Computed values

## (112) Cu2MgGeTe4 surface (space group I-42m, #121)
r2SCAN+rVV10 results
remark: may be polar
surface energy: 0.51 J m⁻²

## Sr6Sn2ON (space group Fm-3m, #225)
r2SCAN results
shear modulus: 31 GPa
Young's modulus (Y): 77 GPa

## Sc4GeS2 (space group I4/mmm)
r2SCAN results
formation energy: -1.43 eV per atom

## Mg3HfIr4 (space group P4/mmm)
r2SCAN results
electron-phonon resistivity at 300 K: 4.3 μΩ cm